First-principles data

Formula  Space group  Method  Energy of mixing from Ti3Co3GeSi2 and Ti3Pt3GeSi2 in the P31m structure [meV/atom]
Ti3CoPt2GeSi2  Amm2, orthorhombic  PBEsol  -1.467